{"compound": "Cs2PtC2", "space_group": "P-3m1", "system": "C vacancy, in the growth environment that most promotes this defect", "method": "r2SCAN with HSE06 band edges", "ΔE_f(q = +2) with the Fermi energy at the VBM [eV]": 1.74, "ΔE_f(q = +1) with the Fermi energy at the VBM [eV]": 1.92, "ΔE_f(q = 0) with the Fermi energy at the VBM [eV]": 2.73, "ΔE_f(q = -1) with the Fermi energy at the VBM [eV]": 4.58, "ΔE_f(q = -2) with the Fermi energy at the VBM [eV]": 6.86}
{"compound": "4H-SiC", "system": "defect pair of a C-on-Si antisite and N on the C site", "method": "HSE06", "remark": "shallow levels aren't counted", "q_max (most positive stable charge) [e]": 1, "min. stable charge state [e]": -1}
{"compound": "ZnS", "space_group": "F-43m", "system": "interstitial Ni (Ni_i) diffusion, zinc-blende, 1+ charge state, unpaired electrons: 1", "method": "r2SCAN", "remark": "The lowest form's or the saddle's largest moves, in the smaller cell and then in HSE06, add up to over 0.8 Å, so HSE06's value is less sure", "migration barrier in all three dimensions [eV]": 0.28}
{"compound": "BaBiO(BO3)", "space_group": "Pnma", "system": "(101) slab, terminated by 2 O over O, from the bulk band edges", "method": "r2SCAN", "IP [eV]": 5.99}
{"compound": "hexagonal GeO2", "system": "F on the O site", "method": "HSE06", "metastable (0/+) defect level above the top of the valence band [eV]": 4.69, "metastable (0/+) defect level below the bottom of the conduction band [eV]": 0.78, "metastable (-/0) defect level above the top of the valence band [eV]": 3.80, "metastable (-/0) defect level below the bottom of the conduction band [eV]": 1.67}
{"compound": "ordered BeSnAs0.5P1.5(100) surface", "space_group": "C2", "system": "terminated by a half-occupied layer of P over BeSn, from the bulk band edges", "method": "HSE06", "electron affinity χ [eV]": 4.16}
{"compound": "Sr4Bi2O9", "space_group": "P21/c", "system": "Bi-on-Sr antisite, 4e site (0.16, 0.0, 0.67), in equilibrium with the decomposition products of the host", "method": "r2SCAN with HSE06 band edges", "remark": "further charges may be stable", "formation energy (E_F = E_g/2) [eV]": -1.60}
{"compound": "ordered Hf0.5Zr0.5O2", "space_group": "Pc", "system": "defect pair of Al on the Zr site and W on the Hf site, ordered alloy", "method": "HSE06", "remark": "some electrons of Al_Zr–W_Hf(-4) may be the host's own", "(4-/3-) defect level above the top of the valence band [eV]": 5.24, "(4-/3-) defect level below the bottom of the conduction band [eV]": 0.34}
{"compound": "Sr2Cu2O5(010) surface", "space_group": "Pbam", "system": "terminated by a half-occupied layer of O over O and Cu", "method": "r2SCAN", "work function φ [eV]": 5.94}
{"compound": "orthorhombic Ca2Sn", "system": "B on the Sn site", "method": "r2SCAN with HSE06 band edges", "number of singly occupied orbitals in the 0 charge state": 1, "number of singly occupied orbitals in the -1 charge state": 0.00}
{"compound": "CuAl3P2Se2", "space_group": "P-4m2", "system": "Se vacancy", "method": "r2SCAN with HSE06 band edges", "zero-phonon energy for hole capture at a centre of charge -1 [eV]": 1.14, "relaxation energy E_rel (hole capture, initial charge -1) [eV]": 0.20, "mean energy of the phonons coupled to hole capture by a centre of charge -1 [meV]": 33, "classical barrier height E_b for nonradiative h⁺ capture at q = -1 [eV]": 1.11, "emission peak energy for radiative hole capture in charge state -1 [eV]": 0.94, "luminescence band width at room temperature for capture of a hole by the defect with charge -1 [eV]": 0.25}
{"compound": "BAs", "system": "interstitial Na (Na_i) diffusion, zinc-blende, 1+ charge state", "method": "RPA+ on HSE06's orbitals", "remark": "this method missed its lab check", "migration energy for three-dimensional diffusion [eV]": 1.99}